We ran HSE06 on r²SCAN geometries on an O atom (bonded to 1 In, 1 Ga and 1 Zn at 1.85 to 2.17 Å) in a-InGaZnO (In:Ga:Zn = 2:1:2) (quenched structure 3, no defects) (remark: such values missed their lab check; a learned potential made the glass) and found that its C_Q(¹⁷O) is 4.86 MHz. When CO₂ adsorbed on the Pt(111) surface is calculated with RPBE//rev-vdW-DF2 (remark: the same calculation in rev-vdW-DF2 missed its lab check), the chemisorption or physisorption energy (negative if bound) is 0.10 eV and the formation energy (gas-phase references: H₂O, CH₄, H₂) is 2.12 eV. When the etch step *MoO2 + *Cl → MoO2Cl(g) (the Mo is an adatom, and takes Cl from the terrace) on Mo(110) with 5.4 Cl/nm² on the terrace (surface area of 1.12 nm² per cell) is calculated with r²SCAN+rVV10 (remark: not checked against measurements; the initial surface has a lower form), the reaction energy with the product kept adsorbed in its lowest-energy geometry found is -0.28 eV. When an O atom (in C8H11O2Si; bonded to C and Si; one of 2 alike) of the adsorbed product of the step N-H* + SiPh(OMe)3 → N-SiPh(OMe)2* + MeOH on NH₂- and NH-covered beta-phase Si₃N₄(0001) (6.0 and 6.0 per nm², respectively) (surface concentration Γ = 0.67 nm⁻²) is calculated with r²SCAN on r²SCAN+rVV10 geometries (remark: the product may have lower forms), the Q_Bader of O (ground state) is -1.39 e, the net Bader charge of the core-ionized oxygen atom, core-hole charge included is -0.78 e, the extra electrons in the adsorbate's Bader volumes with the core hole relative to the ground state (overestimate of charge transfer) is 0.11 and the range (max − min) of O 1s shifts over like atoms in the initial-state approximation is 0.26 eV. We ran r2SCAN on an O atom (bonded to 1 Ga and 2 Zn; 2.77 Å from the defect) at interstitial H (charge -1; as H on metal; nearest metals Zn at 1.6 Å, Zn at 1.7 Å, Ga at 2.3 Å, Zn at 2.9 Å and Zn at 3.0 Å) in amorphous In-Ga-Zn oxide (In:Ga:Zn = 1:3:6) (remark: not checked against measurements; a learned potential made the glass; usually not the lowest form at this charge; without the cell's charged background, about 0.2 eV higher per unit of positive charge; with the core hole its sign may differ) and found that its initial-state O 1s core-level binding energy shift relative to the O average in the defect-free film is -0.31 eV and its initial-state O 1s core-level shift (CLS) from the same atom's binding energy in the pristine structure is 0.00 eV. We ran transition-state theory on ωB97M(2)//PBE0-D3(BJ) on the gas-phase reaction SiH3(NSi2H6) + HF → SiH2F(NSi2H6) + H2 (NSi2H6: disilylamido) (remark: not checked against measurements; the barrier from the reactants' complex may be much higher) and found that its decadic logarithm of the rate per molecule (s⁻¹) at T = 200 °C with 100 Pa of the co-reactant is -9.6, its decadic logarithm of the rate per molecule (s⁻¹) at T = 300 °C with 100 Pa of the co-reactant is -7.4 and its decadic logarithm of the rate per molecule (s⁻¹) at T = 400 °C with 100 Pa of the co-reactant is -5.9. When the reaction [C2F3O2]* + Mo(CO)6 → [C2F3O2]Mo(CO)5* + CO at a full inhibitor layer of CF3COOH (bound by CF3COOH + OH* → C2O2F3* + H2O; 3.4 per nm²) on amorphous SiO₂ with 4.1 OH/nm² (surface cell area 1.45 nm², p = 10 Pa) is calculated with transition-state theory on optB88-vdW//r²SCAN+rVV10 (remark: not checked against measurements; an unconfirmed saddle; one patch of a glass that a learned potential made; the slab has a lower form; with estimated vibrations), the Arrhenius activation energy of the reaction from the adsorbed state at 250 °C is 1.35 eV, the log10(k/s⁻¹) from the adsorbed state at 250 °C is -0.3, the log10 of the backward rate constant (s⁻¹) at 250 °C is 8.6 and the log10 of the reaction probability per surface collision at 250 °C is -10.6. When Ti(N(CH3)2)4 adsorbed on Si-terminated C54-TiSi2(111) precovered with 8.8 Cl per nm² (1.82 nm² cell) is calculated with rev-vdW-DF2 (remark: the surface itself rearranges; an adsorbed state may be short-lived; only a state on top of the layer, and a chemisorbed one may have been missed; may include a further rebuilding of the surface), the d_max(Ti-N) within the adsorbate is 1.97 Å and the carbon–nitrogen bond length in the adsorbate is 1.45 Å. When a supported Ta_4 cluster on bare GaN(101̄0) (minimum-energy piled-up or vertical arrangement) is calculated with r²SCAN+rVV10, the closest Ta···Ta contact within the cluster is 2.42 Å, the closest contact with a surface N atom is 2.05 Å, the net Bader charge of the cluster is 1.40 e, the net spin magnetization of the cluster by Hirshfeld partitioning is 1.8 Bohr magnetons and the cluster–substrate binding energy excluding the relaxation of the detached cluster (positive = bound) is 8.47 eV. When the gas-phase insertion pathway from SiH₂I₂ + SiCl₂ to SiHCl₂SiHI₂ is calculated with r²SCAN-D4//ωB97X-D3(BJ), the molar reaction enthalpy ΔrH at T = 298 K is -157.7 kJ/mol. When Ca-Si co-doped wurtzite AlN with 16.7% Ca and 16.7% Si on the cation sites ((0001) film, equibiaxial strain -2%, one SQS realization, cell contents Al₃₂Ca₈Si₈N₄₈) is calculated with LDA (remark: the same calculation in r2SCAN+rVV10 missed its lab check), the optical dielectric constant normal to the c-axis is 4.80 and the ion-clamped dielectric constant parallel to c is 4.98. We ran HSE06 (partly with r²SCAN force constants) + T-matrix and Boltzmann transport on Ga on In's site in zinc-blende InP in F-43m (neutral, 1e20 defects/cm³) (remark: the same calculation in r2SCAN missed its lab check) and found that its mean phonon-defect scattering rate τ⁻¹ at 0.5 THz from the force-constant perturbation VK alone is 0.0040 ns⁻¹, its mean phonon-defect scattering rate τ⁻¹ at 1 THz from the force-constant perturbation VK alone is 0.094 ns⁻¹, its mean phonon-defect scattering rate τ⁻¹ at 1.5 THz from the force-constant perturbation VK alone is 1.1 ns⁻¹, its mean phonon-defect scattering rate τ⁻¹ at 2 THz from the force-constant perturbation VK alone is 9.0 ns⁻¹ and its mean phonon-defect scattering rate τ⁻¹ at 3 THz from the force-constant perturbation VK alone is 14 ns⁻¹. When Ta₂B in I4/mcm, #140 is calculated with r²SCAN+rVV10//rev-vdW-DF2 (remark: not checked against measurements; has imaginary modes), the harmonic formation enthalpy at 298 K is -0.606 eV atom⁻¹. We ran a mean-field microkinetic model on optB88-vdW//rev-vdW-DF2 (worse than guessing on published processes) on thermal atomic layer deposition of Rh on the (211) face of rhodium from (η5-cyclopentadienyl)bis(η2-ethene)rhodium and then O₂ (doses: 10 Pa for 2 s then 100 Pa for 10 s, with 5 s purges) (remark: this model missed its lab check; every site acts as a step edge in the model; the precursor already loosens a ligand as it lands; the model has no sink for the precursor's carbon, so any that stays limits growth; saturation is unsure, as dense layers rebuild the surface; no growth of Rh, with solid RhO2 favoured; that may be false, as this functional puts deposition too far uphill; not yet steady) and found that its net Rh loading per cycle at T = 100 °C is 0.00 atoms/nm². When an adsorbed Ni 4-mer on O-modified Ru(0001) (2×2 adlayer, θ = 1/4, hcp threefold sites) (lowest-energy structure found, unreacted with the surface) is calculated with RPBE (remark: the same calculation in r2SCAN+rVV10 missed its lab check; rests on an intact structure that is metastable against reacting with the surface), the average adatom–adatom binding energy per atom of the cluster, isolated-adatom reference (positive = attractive) is 0.40 eV, the detachment energy of one atom to an isolated adatom is 0.56 eV, the energy per atom relative to the bulk metal is 0.71 eV, the Eb = (E_slab + n E_atom − E_cluster/slab)/n is 3.43 eV and the ΔE of fission into supported clusters of size 2 and 2 is 1.30 eV. When the isolated neutral Na–Cr diatomic system (lowest-lying state found, central collision (b = 0), energy in the centre-of-mass frame) is calculated with scalar-relativistic CCSD(T) (remark: not checked against measurements), the r_min(E = 3000 eV) is 0.2615 Å. We ran r²SCAN + Landauer transport on the Al-terminated θ-CuAl2(110) / 2 atomic planes of rock-salt TiN(001) / Al-terminated θ-CuAl2(110) junction (films in order from the bottom, supercell of 5/12/5 surface cells, strained ≤ 2.8% to match, close-packed rows of each film at 16° then 16° to those of the film below) (remark: this method missed its lab check on sharp joins of pure metals; an idealized interface; may not be converged) and found that its areal resistance is 2.86 fΩ m², its mean electron reflection probability is 71.9 % and its areal Landauer conductance is 0.2510 ×10¹⁵ S/m². When lone potassium atom on a free-standing one-layer 1H-WSe₂ membrane with one missing Se atom in the top face (adsorption from the upper side, 80 sheet atoms per supercell) is calculated with r²SCAN+rVV10, the E_HOMO vs. vacuum level on the side with the atom is -4.00 eV and the LUMO energy relative to the vacuum level on the atom's side is -3.35 eV. When the gas-phase reaction Mo(iPrCp)2H2 → Mo(iPrCp)H2 + iPrCp is calculated with ωB97M-V//PBE0-D3(BJ) (remark: not checked against measurements; unsure, as CCSD(T) disagrees; a ground state's spin is unsure), the DH_298 (bond dissociation enthalpy) is 483.8 kJ/mol, the ΔrG (298 K, 1 bar) is 404 kJ/mol, the ΔrG (500 K, 1 bar) is 349 kJ/mol and the ΔrG (700 K, 1 bar) is 293 kJ/mol. When the reaction Al(dmap)I2* → AlI2* + dmap* on Al/Ni-terminated NiAl(110) (dmap: 1-dimethylamino-2-propoxide) is calculated with RPBE//rev-vdW-DF2 (remark: the barrier may be far too high, as the path may not begin at the reactant's lowest pose; DFT didn't follow the whole path), the apparent activation barrier, referenced to the gas-phase reactant is 0.94 eV. When a complex of an O vacancy defect and a N antisite on the O site (Vac_O–N_O) in sinoite (Si₂N₂O) (charge 0, spin 1/2, about Cs symmetry, nucleus: Si with 3 N at 1.75 to 1.77 Å, 3.02 Å from the atom with the most spin, mean of 2 alike) is calculated with r²SCAN on HSE06 geometries, the Voronoi spin population of the atom is -0.002 electrons. When the sublimation 1/2 Sn2(NEt2)2(Me)4Cl2(s) → SnC6ClH16N(g) (molecular crystal, space group C2/c, 4 formula units per primitive cell) is calculated with PBE0-D4//rev-vdW-DF2 (remark: the same calculation in rev-vdW-DF2 missed its lab check on differences between like compounds), the ΔE_sub (static, no vibrations) is 97.7 kJ/mol and the ΔH_sub(298 K) estimated as ΔE_static − 2RT is 92.7 kJ/mol. We ran r²SCAN+rVV10 on the reaction O-Hf(NEt2)3* + H2O → O-Hf(NEt2)2(OH)* + HNEt2 (co-reactant's ligand exchange; following O-H* + Hf(NEt2)4 → O-Hf(NEt2)3* + HNEt2; the grafted Hf is bonded to two O of the surface) on hydroxylated m-HfO₂(1̄11) with 2.3 terminal and 2.3 bridging OH groups per nm² (A = 1.31 nm² per surface cell) (remark: not checked against measurements) and found that its adsorption energy prior to reaction, negative for binding is -1.32 eV, its energy change on going from the separated reactants to the separated products is -1.17 eV and its reaction energy excluding product desorption (separated reactants to adsorbed products) is -0.41 eV. We ran r2SCAN on an O vacancy near the interface of amorphous Al2O3 on amorphous InGa3Zn2O8 (1.9 Å into the amorphous Al2O3 from interface 2, at a site bonded to 2 Al, Fermi level at the VBM of amorphous InGa3Zn2O8, against O2 molecules) (remark: one site in one model; not converged with the cell's size; a lower structure may be missing; not checked against measurements) and found that its formation energy of the defect with charge q = +2 is 0.15 eV.